Computed values

B2H6 adsorbed on α-quartz SiO2(0001) with 9.7 geminal silanols per nm², coverage 0.70 per nm², intact / rev-vdW-DF2//r2SCAN+rVV10 (remark: the same calculation in r2SCAN+rVV10 missed its lab check) / adsorption energy E_ads (negative = exothermic) -0.21 eV
BCl3 on mono-H-terminated Si(100)-(2×1), both dimer atoms carrying one H each, intact molecule, surface coverage 0.85 nm^-2 / RPA+rSE@PBEsol//r2SCAN+rVV10 (remark: not checked against measurements) / adsorption energy E_ads (negative = exothermic) -0.27 eV
Cr(CO)6 adsorbate on a hydroxylated α-Al2O3(0001) surface with a bridging OH coverage of 15.3 per nm², intact molecule, surface coverage 0.73 nm^-2 / r2SCAN+rVV10 (remark: not checked against measurements) / adsorption energy E_ads (negative = exothermic) -0.45 eV
HfCp(NMe2)3 adsorbed on chlorinated monoclinic HfO2(-111), with 2.3 terminal Cl and 6.9 bridging Cl per nm², intact molecule, surface coverage 0.76 nm^-2 / r2SCAN+rVV10 (remark: not checked against measurements) / adsorption energy E_ads (negative = exothermic) -0.74 eV